Simulation summary

Within LDA+U, tetragonal CoKO₂ [P4/nmm] (-2% biaxial strain in the (001) plane) (remark: not the ground state) is found to have a largest spin moment on one atom of 3.002 μB.